Calculations on a Ga atom (bonded to 4 O at 1.82 to 1.97 Å) in InGaZnO4 (amorphous, low density, 4.75 g/cm³) (undefected host, quenched structure no. 1) with r2SCAN with semicore states (remark: such values missed their lab check; a learned potential made the glass) yield a ⁷¹Ga QCC (C_Q) of 20.5 MHz.

Calculations on the aqueous conversion of [PbF(H2O)3]⁺ (distorted seesaw, singlet) to [PbF(H2O)5]⁺ (pentagonal pyramidal, singlet) (balanced by liquid water) with ωB97M-V/SMD//B3LYP-D4 with no outer waters (remark: not checked against measurements) yield a standard Gibbs energy change at 25 °C of 17.8 kJ/mol.

Calculations on the band of the O-H stretch of weakly hydrogen-bonded OH bonded to Si (the higher in wavenumber of 2 such; one mode per cell) at the reacting site before the step O-MoCl4* + H2O → O-MoCl3(OH)* + HCl (earlier: MoCl5 binds at O-H and loses Cl as HCl) on low-cristobalite SiO2(101) (single-silanol coverage: 4.9 nm⁻²) (1.6 nm² supercell) with DFT (PBEsol) (remark: not checked against measurements) yield an infrared intensity per cell for polarization perpendicular to the surface of 3.4 km/mol.

With a mean-field microkinetic model on optB88-vdW//rev-vdW-DF2 (worse than guessing on published processes), we obtain for thermal atomic layer deposition of Ir on Ir(111) from Ir(acac)(CO)2 and O3, with the metal precursor dosed first (doses: 10 Pa for 2 s then 100 Pa for 10 s, with 5 s purges, acac: acetylacetonate) (remark: this model missed its lab check; the model has no sink for the precursor's carbon, so any that stays limits growth; saturation is unsure, as dense layers rebuild the surface) a minimum ALD-window substrate temperature (50–400 °C scanned) of 200 °C.

With rev-vdW-DF2, we obtain for Al(C2H5)2(EtCp) adsorbed on Al/Ir-terminated IrAl(110) (remark: this method missed its lab check) an adsorption energy ΔE_ads (exothermic negative) of -3.36 eV and a formation energy referenced to solid Al and gas-phase CH4 and H2 of 6.37 eV.

With r2SCAN + a Boltzmann size-effect model, we obtain for D022 Al3Hf (D0_22 structure, (110) single crystal, in-plane transport perpendicular to [1-11], fully diffuse surface scattering (p = 0)) (remark: not checked against measurements; its bulk resistivity comes from a calculation that missed its lab check) a resistivity of a 5 nm wide square wire at 295 K of 33.9 μΩ cm, a resistivity of a 10 nm wide square wire at 295 K of 21.8 μΩ cm and a resistivity of a 20 nm wide square wire at 295 K of 15.5 μΩ cm.

Calculations on the (11-20)-plane 180° domain wall of wz-AlN (armchair polarity-inversion boundary at +4% biaxial strain across the c axis) with DFT (r2SCAN) (remark: not checked against measurements) yield a DW energy of 230.6 mJ/m², a domain-wall motion barrier per unit wall area of 199.7 mJ/m² and a polarization change across the domain wall of 232.7 μC/cm².

With hybrid DFT (HSE06), we obtain for the B–Cr complex (B_Si–Cr_i) in diamond cubic Si (charge +1, spin 2, about Cs symmetry, nucleus: Cr with 1 B at 2.23 Å and 9 Si at 2.47 to 2.82 Å, part of the defect and with the most spin) a site spin magnetisation (Voronoi-cell integration) of 3.465 electrons, a s-projected spin magnetization within the atom's PAW sphere of 0.031 electrons, a p-orbital spin population in the atom's PAW sphere of 0.038 electrons and a d-orbital spin population in the atom's PAW sphere of 3.269 electrons.

Calculations on CF2 adsorbate on a bare β-Mo2N(001) slab (non-dissociative adsorption, θ = 0.69 nm⁻²) with rev-vdW-DF2 (remark: the same calculation in r2SCAN+rVV10 missed its lab check; the surface is metastable, as it has a lower form; at best metastable, as a reacted form is lower in r2SCAN+rVV10; a bond of the surface opens) yield an adsorbate binding energy E_b (more negative = stronger binding) of -2.52 eV.

Calculations on adsorbed cyclo-C(CCH2)CHCH(O)CHCH on the (10-11) surface of ruthenium with optB88-vdW//rev-vdW-DF2 (remark: the same calculation in rev-vdW-DF2 missed its lab check) yield a ΔE_form with CH4, H2O and H2 gases as the energy reference of 5.77 eV.

Calculations on the reaction O-H* + Ti(NMe2)4 → O-Ti(NMe2)3* + HNMe2 (Ti(NMe2)4 = tetrakis(dimethylamido)titanium) at a full inhibitor layer of bis(dimethylamino)dimethylsilane (bound by SiMe2(NMe2)2 + H* → SiC4H12N* + C2H7N; 2.0 per nm²), less one molecule per cell, on OH-terminated amorphous TiO2 (4.1 OH nm⁻²) (1.46 nm² supercell, gas pressure 10 Pa) with transition-state theory on optB88-vdW//r2SCAN+rVV10 (remark: not checked against measurements; an unconfirmed saddle; one patch of a glass that a learned potential made; with estimated vibrations) yield an Arrhenius activation energy referenced to the adsorbed state at 250 °C of 0.70 eV, a log10(k/s⁻¹) from the adsorbed state at 250 °C of 6.4, a lg(k_rev/s⁻¹), T = 250 °C of 3.1 and a log10 of the reaction probability per impingement at T = 250 °C of -3.3.

With binary-encounter-Bethe (BEB) theory on Hartree-Fock orbitals with an ωB97M-V threshold, we obtain for gaseous SrH2 (name: strontium dihydride) (remark: not checked against measurements) an electron-impact total ionization cross section (TICS) at 8 eV of 0.0919 Å², an electron-impact total ionization cross section (TICS) at 10 eV of 1.30 Å², an electron-impact total ionization cross section (TICS) at 12 eV of 2.66 Å², an electron-impact total ionization cross section (TICS) at 15 eV of 4.20 Å², an electron-impact total ionization cross section (TICS) at 20 eV of 5.71 Å² and an electron-impact total ionization cross section (TICS) at 30 eV of 6.78 Å².

With ωB97M-V//ωB97X-D3(BJ), we obtain for gaseous PhNHMe (name: N-methylaniline) a vertical ionization energy of 7.58 eV and an IE_ad of 7.31 eV.

Calculations on the YClI⁻ + Cl dissociation channel of electron attachment to an isolated YCl2I molecule with ωB97M-V//ωB97X-D3(BJ) (remark: not checked against measurements) yield a 0 K thermochemical limit for the reaction of 3.64 eV.

With ωB97M-V//ωB97X-D3(BJ), we obtain for gaseous Sn(NMe2)4 (name: tetrakis(dimethylamido)tin (TDMASn)) an energy of the optimised cation relative to the vertically ionised molecule of -0.57 eV.

With optB88-vdW//rev-vdW-DF2, we obtain for the reaction Al(CH3CH(CH2)CH3)3* → Al(CH3CH(CH2)CH3)2* + CH3CH(CH2)CH3* on Al-terminated γ-TiAl(110) (remark: the same calculation in rev-vdW-DF2 missed its lab check) an activation energy (E_a) relative to the adsorbed reactant state of 0.02 eV and a transition-state level on the energy profile, with the gas-phase reactant as zero of -1.16 eV.